Task: estimate the DFT (PBE) result for ZrTi3NbN5 (#107) (+3% equibiaxial strain in (001)).
Answer: average volume per atom 10.9 Å³ per atom